{"compound": "InAs", "space_group": "F-43m", "system": "C on In's site at the coherent twin boundary on (111), a rotation twin, charge +1", "method": "DFT (r2SCAN)", "remark": "not checked against measurements", "dopant segregation energy at the site closest to the fault plane, taken from the side of the polar fault with the lower dopant energy, negative values meaning segregation is favored [eV]": 0.044, "minimum segregation energy over sites near the planar fault, for the side of the polar fault on which the defect has the lower energy, negative if bound to the fault [eV]": -0.035}
{"compound": "substitutional Sb at the Ni site 0.3 Å below the Ni/Si-terminated NiSi(111) surface", "system": "axes b < a < c, Sb relaxes off the site", "method": "r2SCAN+rVV10 on rescaled rev-vdW-DF2 geometries", "remark": "the same calculation in rev-vdW-DF2 missed its lab check on pure metals; reference state: metastable, as a structure with a displaced host atom lies over 1 eV lower", "energy change on moving the impurity to this site from an equivalent site 4.0 Å below the surface [eV]": -4.11}
{"compound": "W", "space_group": "Im-3m", "system": "V on W's site at the coherent twin boundary on (112)", "method": "DFT (r2SCAN)", "remark": "not checked against measurements", "E_seg at the site nearest the fault plane, negative for binding [eV]": 0.166, "segregation energy at the lowest-energy site near the fault (negative = bound) [eV]": 0.077}
{"compound": "zirconium", "space_group": "P6₃/mmc", "system": "O on an interstitial site at the deformation-type I2 stacking fault on (0001)", "method": "PBEsol on r2SCAN geometries", "remark": "not checked against measurements", "defect–fault interaction energy at the energetically preferred fault site, negative if attractive [eV]": -0.020}